Task: estimate the DFT (r2SCAN) result for a Hf_Nb center in Sr3Nb4O12 in Im-3, #204 (1 of 8 replaced).
Answer: substitution energy -2.33 eV

Q: What does BEEF-vdW give for a Mg_Bi center in monoclinic Ba2BiTaO6 (1 of 4 replaced) (remark: doubtful: it includes the strain energy of another functional's geometry)?
A: The substitution energy is -2.36 eV.

Task: estimate the rVV10 result for a Sb_Se center in plumboselite (Pb3SeO5) in Cmc2_1, #36 (1 of 4 replaced).
Answer: substitution energy 0.17 eV

Task: estimate the DFT (LDA) result for In substituting for Ge in Li2BaCd2Ge2 in R-3m (1 in 8) (remark: doubtful: it includes the strain energy of another functional's geometry).
Answer: substitution energy 0.67 eV